DFT results

Formula	System	Theory	Remark	Result
amorphous SiN:H containing 20 at.% hydrogen (modeled as Si44N62H26)	reaction Si-N + H2S → Si-SH + H-N of one molecule with one Si-N bond, scission of a representative 1.75 Å bond, with 4 N around the attacked silicon and 3 Si around the leaving nitrogen, whose other bonds lie 112° and 124° from it	r2SCAN on r2SCAN+rVV10 geometries	not checked against measurements; the glass is a bond-switching model	encounter complex energy relative to the infinitely separated molecule and glass 1.22 eV
SiO2 on the polar planes of SiC (4H polytype, model 4)	C atom (bonded to 3 Si at 1.78 to 1.79 Å; 2.1 Å from the defect's centre; 6.0 Å into the 4H-SiC from the interface at the C face (000-1) of 4H-SiC) at a Si vacancy (charge -3; spin moment 1 μB; 3.9 Å into the 4H-SiC from the interface at the C face (000-1) of 4H-SiC) in a stack	r2SCAN ΔSCF on HSE06 geometries	atoms' shifts narrowly missed their lab check; one small model of the interface; the mean of any spin-split line	C 1s XPS chemical shift from the mean binding energy in the defect-free 4H-SiC interior -2.93 eV
amorphous form of InGaZnO4	Zn atom (bonded to 4 O; 2.83 Å from the defect) at an O vacancy (charge 0; the missing O was bonded to 1 In and 3 Zn; nearest metals Zn at 1.6 Å, In at 1.7 Å, Zn at 1.8 Å, Zn at 2.8 Å and Zn at 3.3 Å)	r2SCAN	not checked against measurements; a learned potential made the glass; includes a lasting rearrangement of the glass; with the core hole its sign may differ	Zn 1s binding energy shift in the initial-state approximation, relative to the Zn mean in the pristine film 0.11 eV; initial-state chemical shift of the Zn 1s XPS binding energy from the same atom's defect-free value -0.01 eV
amorphous Al2O3 with a surface OH density of 7.2 nm⁻²	surface O atom (bonded to 3 Al, and to Hf of the adsorbate; 1.8 Å below the adsorbate-free surface's top heavy atom) beside intact adsorbed HfF4, adsorbed at an areal density of 0.90/nm²	r2SCAN on r2SCAN+rVV10 geometries	one small patch, and a learned potential made the glass; the surface is metastable, as it has a lower form; a bond of the surface opens	ground-state Bader charge of O -1.61 e; final-state partial charge on O from Bader analysis, including the charge of the core hole -0.93 e
layered hexagonal (held flat) AlN with Gd on 8.33% of the cation sites	clamped to the wurtzite phase's (0001) plane at +3% biaxial strain, one quasi-random Al44Gd4N48 cell	LDA	not checked against measurements	cell length a 3.246 Å; c lattice parameter 4.339 Å
gas-phase dissociative electron attachment e⁻ + Al2Me6 → AlMe3⁻ + AlMe3	-	ωB97M-V//ωB97X-D3(BJ)	not checked against measurements	minimum energy thermochemically required for the reaction at 0 K 1.04 eV
one W atom in Pd(100) (substitutional site, top surface layer)	-	rev-vdW-DF2	-	z(W) − z(top atoms of clean surface) -0.27 Å; off-site displacement of W 0.27 Å; W–Pd nearest-neighbour distance 2.57 Å; Bader effective charge of W 1.11 e; maximum displacement of the host atoms 0.25 Å
the reaction acac* → CH3C(CH)O* + CH3CO* on Mo(110)	acac: acetylacetonate	harmonic transition-state theory on optB88-vdW//rev-vdW-DF2	the same calculation in rev-vdW-DF2 missed its lab check on barriers	base-10 logarithm of the forward reaction rate constant in s⁻¹ at 200 °C 8.1; base-10 logarithm of the forward reaction rate constant in s⁻¹ at 300 °C 9.0; base-10 logarithm of the forward reaction rate constant in s⁻¹ at 400 °C 9.6; log10 of the reverse rate constant in s⁻¹ at 300 °C, per site at unit coverages 4.7
transition state of the gas-phase reaction HfCpCl3 + HOSiH2OSiH2OH → Hf(OSiH2OSiH2OH)CpCl2 + HCl	singlet path; second reactant: a molecular model of a pair of neighbouring silanols; surface modeled: silica	ωB97X-D3(BJ)	another of the model's groups binds in the highest saddle, which may lie too low	forming H–Cl bond length 1.35 Å; Mayer's bond order for the nascent hydrogen-chlorine bond 0.80
SrBr + Br⁺ + 2e⁻ channel in the electron ionization of gas-phase SrBr2	-	PBE0-D3(BJ)//ωB97X-D3(BJ)	not checked against measurements	minimum energy thermochemically required for the reaction at 0 K 15.99 eV
amorphous In-Zn oxide (In:Zn = 1:1)	O atom (neighbours Zn at 1.93 Å (which has 4 O), In at 2.19 Å (4 O), In at 2.31 Å (6 O), In at 2.36 Å (7 O); 3.24 Å from the defect) at interstitial H (charge -1; as H on metal; nearest metals In at 1.8 Å, Zn at 2.3 Å, Zn at 2.7 Å, Zn at 2.9 Å and Zn at 3.0 Å)	LAK ΔSCF on r2SCAN geometries	not checked against measurements; a learned potential made the glass; usually not the lowest form at this charge; includes a lasting rearrangement of the glass; without the cell's charged background, about 0.2 eV higher per unit of positive charge	O 1s chemical shift in binding energy, referenced to the average of all O sites in the defect-free film -0.51 eV
amorphous mixed oxide of indium, gallium and zinc in the atomic proportions 1:1:2	Zn atom (bonded to 4 O; 3.11 Å from the defect) at interstitial H (charge +1; as a hydroxyl; nearest metals Zn at 2.2 Å, Zn at 2.5 Å, In at 2.6 Å, In at 2.8 Å and In at 2.8 Å)	LAK on r2SCAN geometries	such values missed their lab check; a learned potential made the glass	⁶⁷Zn quadrupole coupling C_Q (eQV_zz/h) 39.3 MHz
Heusler InZrCu2	r2SCAN-optimized geometry	PBEsol + Boltzmann transport with a constant relaxation time	the same calculation in r2SCAN missed its lab check on Hall coefficients for a constant mean free path	low-field Hall coefficient R_0 at T = 295 K -2.44 ×10⁻¹⁰ m³/C
second transition state in the aqueous cleavage of the Si-O bond of Si(OH)2F-OSi(OH)3 (a cluster model of SiO2) by HF2⁻ with NH4⁺	3 further explicit waters, etchant at 1 mol/L, its parts already together, associative path; at this point: 2 H transfers	ωB97M-V/SMD//B3LYP-D4	-	Si–O(leaving group) Wiberg bond index 0.41; partial charge on the central Si from IAO population analysis 1.97 e; IAO charge q(O) of the leaving atom -0.92 e
vacancy-compensated Ca-doped Pca2₁ Hf0.5Zr0.5O2, Ca on 6.25% of cation sites and vacancies on 3.12% of O sites	zero stress, single Hf15Zr15Ca2O62 SQS, homogeneous polarization switching via the tetragonal phase	LDA	not checked against measurements; the tetragonal structure is distorted	activation barrier for ferroelectric switching 39.7 meV per formula unit; relative energy of the reversed state (initial state = 0, dopants not redistributed) 36.5 meV per formula unit; half of the polarisation reversal 2P_s along the c-axis 45.4 μC/cm2
one Xe atom on free-standing monolayer h-BN with a triangular nine-atom hole (six B and three N) whose 9 rim atoms each carry one H	-	transition-state theory on r2SCAN+rVV10	not checked against measurements; rough, by a factor of ten or more; no tunnelling	log10(rate/s⁻¹) for single-pore barrier crossing from the gas (p = 1 bar, T = 25 °C) -0.4; decadic logarithm of the pre-exponential factor for sheet penetration (s⁻¹ per opening, free-gas reference at 1 bar, 25 °C) 5.8; log10(rate/s⁻¹) for single-pore barrier crossing from the gas (p = 1 bar, T = 400 °C) 3.2; decadic logarithm of the pre-exponential factor for sheet penetration (s⁻¹ per opening, free-gas reference at 1 bar, 400 °C) 6.0
gas-phase dissociation dmp → (CH3)2NCH2CHCH2 + H	parent molecule: 3-dimethylaminopropyl radical	B2GP-PLYP-D3(BJ)//ωB97X-D3(BJ)	not checked against measurements	bond strength (BDE, 0 K) 1.37 eV
Si(100)-(2×1), with one OH and one H on each dimer, and every OH on the same side of the row	band of the antisymmetric Mo-O stretch of O bonded to Mo (one mode per cell) at the reacting site after the step O-H* + MoO2Cl2 → O-MoO2Cl* + HCl, 1.2 nm² cell	r2SCAN+rVV10	not checked against measurements; this method's intensities are noisy on Si and Ge, and weak ones by twofold or more; the product may have lower forms	IR intensity per cell from the dynamic dipole normal to the surface 87 km/mol
freestanding (001)-oriented HfO2 thin film 6 cation layers thick, cut from the ferroelectric orthorhombic Pca2_1 phase	polar c axis, 1×2 supercell, 2 OH⁻ adsorbed on the positive surface and as many H⁺ on the negative, 2 In substituting for Hf and 1 O vacancy, all per 52 Å² cell, dopants in the central layers	r2SCAN+rVV10	not checked against measurements	solution energy (taking up bixbyite In2O3 and giving off monoclinic HfO2) 0.166 eV per In
the gas-phase dissociation InMe2(CF3)⁻ → InMe2 + CF3⁻	-	ωB97M-V//ωB97X-D3(BJ)	not checked against measurements	energy of dissociation at 0 K 1.98 eV
(Mg, Ta)-codoped w-GaN with Mg on 4.17% and Ta on 2.08% of cation sites	fully relaxed, single Ga45Mg2TaN48 SQS, single domain	r2SCAN+rVV10	not checked against measurements	stiffness matrix element C11 349 GPa; stiffness matrix element C12 135 GPa; stiffness matrix element C13 100 GPa; stiffness matrix element C33 377 GPa; stiffness matrix element C44 92 GPa
hydrogenated amorphous silicon carbide (SiC:H) with 42% H (modelled as Si40C44H60)	reaction Si-Si + HF → Si-F + H-Si of one molecule with one Si-Si bond, at one 2.47 Å bond picked for a low transition state, with the attacked Si bonded to 3 C and 1 Si, and the leaving Si to 3 C and 1 Si at angles of 101°, 110° and 119° to the bond	r2SCAN+rVV10	the glass is a bond-switching model	ZPE correction to the energy of the reactant complex (relative to the isolated molecule and pristine glass) 0.05 eV; change in zero-point energy on reaction (from the free molecule and the empty glass) 0.06 eV
aluminum- and fluorine-doped TiO2 anatase (1 Al in place of titanium and 1 F in place of oxygen in 16 formula units)	most favorable arrangement found, cell and ions relaxed, space group Pm, axes referred to ideal anatase, a ≤ b	LDA	the same calculation in PBEsol on the r2SCAN+rVV10 structure missed its lab check	clamped-ion permittivity ε_∞,a 6.45; high-frequency relative permittivity ε_∞ in the b direction 6.56; optical-frequency dielectric constant for E ∥ c 5.93
sinoite (Si2N2O)	Zn atom occupying a Si lattice site, charge +1, spin 3/2, about C1 symmetry, nucleus: Si with 1 O at 1.61 Å and 3 N at 1.70 to 1.74 Å, 1.74 Å from the atom with the most spin, mean of 3 alike	DD-PBE0 on HSE06 geometries	not fully relaxed	Voronoi atomic spin population ρ -0.001 electrons